BaSrCl2Br2 in P4mm
functional: DFT-PBEsol
orientationally averaged electronic relative permittivity ε_r,∞: 3.243
polarization-averaged long-wavelength refractive index: 1.801
extraordinary minus ordinary refractive index: -0.005